Calculated properties

a Si vacancy near the interface of SiO2 on relaxed Si0.5Ge0.5(001), 0.8 Å into the Si0.5Ge0.5 from interface 2, at a site bonded to 1 Ge + 2 O + 1 Si / DFT-r2SCAN (remark: one site in one model; one charge is only metastable; includes a wider rearrangement of the stack; the same calculation in HSE06 missed its lab check) / trap energy E_T − E_V for the +2/+1 transition, with respect to the Si0.5Ge0.5 valence band: -0.41 eV / trap energy E_T − E_V for the +1/0 transition, with respect to the Si0.5Ge0.5 valence band: -0.34 eV